First-principles data

With r²SCAN, we obtain for rhombohedral In4AlP5 (R3m, #160) a hole mass (harmonic mean over directions) of 0.208 m_e.
With LAK, we obtain for monoclinic Mn2AlSb (P2_1, #4) a density of states within about 0.2 eV of the Fermi level of 0.560 states/eV per atom, a spin polarisation near the Fermi level of -33.54 % and a largest spin moment on one atom of 3.166 μB.
With GGA-PBEsol, we obtain for PtNi3AuZn3 (P-4m2) (remark: doubtful: it includes the strain energy of another functional's geometry) a formation energy of -0.21 eV/atom.
Calculations on a two-dimensional (2D) nanosheet of MoWTe4 with GGA-PBE yield an ionization potential of 4.12 eV.
Calculations on CdZnSSe (Pmm2) (-1.6% uniaxial strain along [001]) with GGA-PBE (remark: doubtful) yield a mean electronic relative permittivity of 6.923 and a long-wavelength refractive index (mean over directions) of 2.631.
With GGA-PBEsol, we obtain for fluorite-type CoSi2 (Fm-3m) (remark: without LO-TO splitting) a highest zone-center phonon of 344 cm-1.
Calculations on rhombohedral NbAl (R-3m, #166) with revPBE yield a density of states within about 0.2 eV of the Fermi level of 0.727 states/eV per atom and a mean Fermi velocity of 4.619 10⁵ m/s.
With CHGNet 0.3.0+D3(BJ) (machine-learned potential), we obtain for trigonal Sc3In2AlN6 (P3m1, #156) ((0001) plane strained biaxially by -0.75%) a volume of 11.0 Å³/atom.